Pb3SnS4 (C2/m, No. 12), C2/m order with 46% unlike pairs by r2SCAN meta-GGA => E_rel (reference: C2/m ordering, 42% unlike pairs) 0.229 meV atom⁻¹